According to HSE, KTl2Ag3S3 (space group P2_1/m, monoclinic) has a theoretical energy gap of 1.17 eV. According to an optimally tuned hybrid, potassium metatitanate (space group Cmcm, orthorhombic) has a theoretical energy gap of 6.27 eV. According to GW (G0W0@r2SCAN), ordered K2.5Na0.5P (space group P3m1, trigonal) has a theoretical energy gap of 1.11 eV. According to HSE, CsRbTe (space group Pnma, orthorhombic) has a theoretical energy gap of 2.45 eV. According to HSE06+D3, ordered MgTe0.5Se0.5 (space group I-42d, tetragonal) has a theoretical energy gap of 3.45 eV. At the HSE level, sodium orthoantimonate (space group P2/c, monoclinic) shows a theoretical energy gap of 4.21 eV. At the r2SCAN+rVV10 level, Tl2HgTe4 (space group I-42d, tetragonal) (without spin polarization) shows a theoretical energy gap of 0.17 eV. At the HSE level, half-Heusler lithium zinc phosphide shows a theoretical energy gap of 1.91 eV. Experiment gives it a band gap of 2.04 eV (half-Heusler). According to r²SCAN, Zr9O (space group C2/m, monoclinic) has a theoretical energy gap of 0.00 eV. According to GGA-PBE, Zr3B4H3 (space group R-3m, rhombohedral) has a theoretical energy gap of 0.00 eV. At the GGA-PBE level, BaBiF5 (space group C2/c, monoclinic) shows a theoretical energy gap of 4.53 eV. At the HSE level, CsIrO2 (space group R-3m, rhombohedral) shows a theoretical energy gap of 3.00 eV.